Simulation summary

CuOSc3 in Cmcm, #63 | r²SCAN | temperature coefficient of resistance (TCR) at 300 K 0.38 % per K | specific electrical resistance at 77 K 13 μΩ-cm | lowest 8 nm nanowire resistivity among the three axes at 300 K 81 μΩ-cm | 300 K current-weighted mean free path of conduction electrons 1.9 nm | Drude lifetime τ_D at T = 300 K 8.4 fs | electronic thermal conductivity κ_e at 300 K estimated using the Wiedemann-Franz law 7.0 W/(m·K)
Pt2Ta in Cmcm, #63 | r²SCAN | dω/dP of the highest-frequency phonon 1.3 cm-1/GPa | mode Grüneisen parameter of the highest-frequency phonon 1.83 | minimum mode Grüneisen parameter γ_min (ω ≥ 50 cm-1) 1.6 | K 263 GPa